Within DFT-PBEsol, Ti4CrAlC2 in P-6m2 is found to have an aggregate shear-wave velocity V_S of 4.484 km s⁻¹ and a Θ_D (elastic) of 627.6 K.
Within PET-MAD-S 1.6+D3(BJ) (machine-learned potential), ordered LiGaSe0.5S1.5 in C2 is found to have an aggregate shear-wave velocity V_S of 2.604 km s⁻¹ and a Θ_D (elastic) of 316.8 K.
LuScC3N6 in R3 was studied in DFT-r2SCAN, where its aggregate shear-wave velocity V_S equals 2.835 km s⁻¹ and its Θ_D (elastic) equals 388.6 K.
Within PET-OMAD-S (machine-learned potential), Y2Pd12BiSb in I4/mmm is found to have an aggregate shear-wave velocity V_S of 2.255 km s⁻¹ and a Θ_D (elastic) of 295.9 K.